{"compound": "LaAsSe", "space_group": "Pnma", "system": "(101) surface", "method": "r2SCAN+rVV10", "surface formation energy [J/m^2]": 0.72}
{"compound": "C15 TaCr2", "system": "(311)-oriented surface, non-spin-polarized", "method": "r2SCAN+rVV10", "surface formation energy [J/m^2]": 3.87}
{"compound": "ordered Hg0.5Cd0.5In2Se4", "space_group": "F-43m", "system": "(310)-oriented surface", "method": "r2SCAN meta-GGA", "surface formation energy [J/m^2]": 0.39}
{"compound": "Li3SrN3", "space_group": "P1", "system": "(011)-oriented surface", "method": "r2SCAN meta-GGA", "remark": "may be polar", "surface formation energy [J/m^2]": 0.70}